Computed values

Within r2SCAN+rVV10, I4/m Nb5Se4 (110) on a Fm-3m NaCl (100) substrate is found to have a closest atomic contact across the interface of 2.98 Å and a potential step due to the interface dipole of 0.586 eV.
Fm-3m TiN (100) on a P63mc AlN (10-10) substrate was studied in r2SCAN+rVV10, where its closest atomic contact across the interface equals 1.97 Å and its potential step due to the interface dipole equals -0.856 eV.
Within r2SCAN+rVV10, Pm-3m TiRu(100) on Pm-3m BaSnO3(100), fit 2 is found to have a closest atomic contact across the interface of 2.07 Å and a potential step due to the interface dipole of 1.03 eV.
Pnma TiSi (210) on a P63mc AlN (10-10) substrate was studied in r2SCAN+rVV10, where its closest atomic contact across the interface equals 1.83 Å and its potential step due to the interface dipole equals 0.508 eV.
Within r2SCAN+rVV10, Fd-3m YNi2 (110) on a F-43m BeS (110) substrate is found to have a closest atomic contact across the interface of 2.18 Å and a potential step due to the interface dipole of -0.494 eV.
Im-3m Na(100) on P63mc BeO(10-10) was studied in r2SCAN+rVV10, where its closest atomic contact across the interface equals 2.34 Å and its potential step due to the interface dipole equals 0.212 eV.
Within r2SCAN+rVV10, P63mc GaN (10-10) on a P6322 CaTa4O11 (10-12) substrate is found to have a closest atomic contact across the interface of 1.93 Å.
Within r2SCAN+rVV10, P63/mmc Mg(10-10) on C2/m Ni3Sn4(100), fit 2 is found to have a closest atomic contact across the interface of 2.47 Å.
R-3m SrSn2As2(0001) on Pbca ZnSb(100) was studied in r2SCAN+rVV10, where its closest atomic contact across the interface equals 3.20 Å and its potential step due to the interface dipole equals -0.337 eV.
Within r2SCAN+rVV10, Fm-3m Ca (111) on a P63mc AlN (10-10) substrate is found to have a closest atomic contact across the interface of 2.37 Å and a potential step due to the interface dipole of -0.348 eV.
Within r2SCAN+rVV10, Pm-3n V3Sn(100) on Fd-3m C(100) is found to have a closest atomic contact across the interface of 2.20 Å and a potential step due to the interface dipole of -1.36 eV.
Within r2SCAN+rVV10, P21/m ZrTe3 (001) on a P-3m1 MgBr2 (0001) substrate is found to have a closest atomic contact across the interface of 3.82 Å and a potential step due to the interface dipole of 0.0781 eV.
Cmcm Nb2B3 (010) on a R-3m KLaO2 (0001) substrate was studied in r2SCAN+rVV10, where its closest atomic contact across the interface equals 3.87 Å and its potential step due to the interface dipole equals 2.26 eV.
Within r2SCAN+rVV10, Im-3m Fe (110) on a Pca21 HfO2 (110) substrate is found to have a closest atomic contact across the interface of 1.96 Å and a potential step due to the interface dipole of 1.51 eV.
Within r2SCAN+rVV10, P63/mmc Mg (10-10) on a Pmc21 AlGaN2 (110) [wurtzite (10-10)] substrate, fit 2 is found to have a closest atomic contact across the interface of 2.01 Å and a potential step due to the interface dipole of -0.667 eV.
Within r2SCAN+rVV10, Im-3m Na(100) on Fd-3m Ge(110), fit 4 is found to have a closest atomic contact across the interface of 2.86 Å and a potential step due to the interface dipole of -2.23 eV.